Experiment gives Tl (P63/mmc) a bulk modulus of 35.9 GPa (298 K, isothermal). With PBE+D3(BJ), we obtain for beta-Tl a compression modulus of 32 GPa.